Simulation summary

At the r2SCAN meta-GGA level, the (001) surface of SmTiGe in P4/nmm shows a vacuum work function of 2.7 eV. At the r²SCAN+D4 level, the (20-1) surface of AgMo6Te6 in C2/m shows a vacuum work function of 4.9 eV. According to r2SCAN meta-GGA, a (10-10)-oriented surface of AlTaN2 in P63/mmc has a vacuum work function of 3.6 eV. At the r2SCAN meta-GGA level, the (3-1-21) surface of La3Ni4 in R-3 (no spin) shows a vacuum work function of 2.3 eV. At the r2SCAN meta-GGA level, a (110)-oriented surface of Pt7Zn in Fm-3m shows a vacuum work function of 5.2 eV. According to r2SCAN meta-GGA, a (001)-oriented surface of NbNiAg in P4/nmm (spin-paired calculation) has a vacuum work function of 4.6 eV. At the r2SCAN meta-GGA level, the (100) surface of LiRh2O4 in Fd-3m shows a vacuum work function of 4.4 eV. At the r²SCAN+rVV10 level, the (110) surface of PbLaS in P4/nmm shows a vacuum work function of 3.3 eV.